First-principles data

With r²SCAN, we obtain for a Zn atom (bonded to 3 O; to 4 O without the defect; 2.25 Å from the defect) at an O vacancy holding one H (charge -1; as H on metal; the missing O was bonded to 3 In and 1 Zn; nearest metals In at 1.7 Å, Zn at 2.0 Å, Zn at 2.2 Å, Zn at 2.7 Å and Zn at 3.0 Å) in amorphous indium zinc oxide with an atomic In:Zn ratio of 1:3 (remark: not checked against measurements; a learned potential made the glass; it may ionize in a larger cell; metals trap two of the electrons, and in HSE06 such forms are almost never as stable as charge +1; without the cell's charged background, about 0.2 eV higher per unit of positive charge; with the core hole its sign may differ) a Zn 1s BE shift (initial state only) vs. mean Zn BE of the defect-free film of 1.10 eV and a Zn 1s BE shift (initial state only, same atom, defective minus pristine) of 0.64 eV.
With scalar-relativistic Hartree-Fock, we obtain for a pair of neutral Kr and Te atoms in vacuum (state: lowest found, energy reference: free atoms) (remark: not checked against measurements) a pair potential V(r) at r = 1.3 Å of 78.58 eV, a pair potential V(r) at r = 1.4 Å of 54.95 eV, a pair potential V(r) at r = 1.5 Å of 38.40 eV, a pair potential V(r) at r = 1.6 Å of 26.85 eV, a pair potential V(r) at r = 1.8 Å of 13.31 eV and a pair potential V(r) at r = 2 Å of 6.938 eV.
Calculations on the gas-phase ion-pair formation e⁻ + CH3CHF2 → CH3CF2⁺ + H⁻ + e⁻ (parent molecule: 1,1-difluoroethane) with PBE0-D3(BJ)//ωB97X-D3(BJ) (remark: not checked against measurements) yield a 0 K thermochemical limit for the reaction of 11.25 eV.
Calculations on a pair of neutral Y and Au atoms in vacuum (lowest-lying state found, unrestricted orbitals) with scalar-relativistic MP2 (remark: unlike r2SCAN's) yield a N↑ − N↓ at 0.4 Å separation of 0.00.
With rev-vdW-DF2, we obtain for CH3C(C)CH/Mo(110) (remark: this method missed its lab check) a formation energy referenced to gas-phase CH4 and H2 of 2.47 eV.
Calculations on gaseous CHFBrI (name: bromofluoroiodomethane) with ωB97X-D3(BJ) yield a zero-point energy of 0.552 eV, a harmonic frequency of the softest vibrational mode of 146 1/cm and an ω_max (harmonic) of 3183 1/cm.
Calculations on gaseous [YI3]2 with PBE0-D3(BJ) yield a shortest Y-I distance, centre to ligand of 2.800 Å, a r_max(Y–I), central atom to ligand of 3.308 Å, an IAO atomic charge at the Y centre of 0.84 e, a net Bader charge on the Y center of 1.95 e and a spacing between the two central atoms of 3.725 Å.
Calculations on gaseous Te(vinyl) (name: vinyltellurium) with B2GP-PLYP-D3(BJ)//ωB97X-D3(BJ) (remark: not checked against measurements) yield a vertical ionization energy of 8.21 eV, an adiabatic ionization energy of 8.20 eV, a VEA of 1.83 eV, an electron affinity (adiabatic) of 1.90 eV and an E(neutral) − E(anion) at the anion's equilibrium geometry of 1.89 eV.
With ωB97X-D3(BJ), we obtain for the silylation channel of the gas-phase BCl3 + SiH2Cl2 reaction leading to BCl2SiHCl2 + HCl a length of the new boron–silicon bond in the first reaction product of 2.01 Å, a Mayer bond order of the new B-Si bond in the first product of 0.89, a q_Hirshfeld(B) in product 1 of 0.06 e, a r(H–Cl) for the bond formed in the second product of 1.28 Å and a H–Cl Mayer bond order in the second product (new bond) of 0.99.
Calculations on the gas-phase ion-pair formation e⁻ + InMeBr → InMe⁺ + Br⁻ + e⁻ with PBE0-D3(BJ)//ωB97X-D3(BJ) (remark: not checked against measurements) yield a 0 K thermochemical limit for the reaction of 6.39 eV.
With RPBE//rev-vdW-DF2, we obtain for surface-bound Al(CH3)2I on aluminum-terminated Al3Ta(110) (remark: the same calculation in rev-vdW-DF2 missed its lab check on binding energies; some starts fell apart, so it may be short-lived) a harmonic Gibbs free energy of adsorption at 10 Pa and 200 °C of 0.75 eV, a harmonic Gibbs free energy of adsorption at 10 Pa and 300 °C of 1.04 eV and a harmonic Gibbs free energy of adsorption at 10 Pa and 400 °C of 1.32 eV.
Calculations on the gas-phase reaction ZrF4(NMe3) → ZrF4 + NMe3 with ωB97M-V//PBE0-D3(BJ) (remark: not checked against measurements) yield a bond dissociation enthalpy at 298 K of 111.1 kJ/mol, a ΔrG (298 K, 1 bar) of 63 kJ/mol, a ΔrG (500 K, 1 bar) of 29 kJ/mol and a ΔrG (700 K, 1 bar) of -4 kJ/mol.